Calculated properties

tetragonal HfTe [P4/nmm, tetragonal], wavelength: 633, thickness: 10 by r2SCAN+D4 -> least plasma energy over polarisations 2.09 eV, reflectance at 633 nm 40 %, plasmonic quality −ε1/ε2 at 633 nm 0.00, lightness L* 71, redness a* -2, yellowness b* 1
trigonal AgTeSe [P-3m1, trigonal], wavelength: 633, thickness: 10 by DFT-PBEsol -> least plasma energy over polarisations 5.33 eV, reflectance at 633 nm 82 %, plasmonic quality −ε1/ε2 at 633 nm 1.43, lightness L* 93, redness a* -1, yellowness b* 0.00
Li5Cu2Si2 [P-3m1] by r2SCAN+rVV10 -> least plasma energy over polarisations 1.47 eV, share of sunlight that a flat surface absorbs 43 %, plasmonic quality −ε1/ε2 at 633 nm 0.39, reflectance at 633 nm 63 %
MgNiB [Pnma], wavelength: 250, thickness: 10 by DFT-PBEsol -> least plasma energy over polarisations 2.88 eV, ratio of the second-greatest to the greatest of the three principal plasma energies 0.74, reflectance at 250 nm 51 %, plasmonic quality −ε1/ε2 at 250 nm 0.62, lightness L* 80, redness a* -1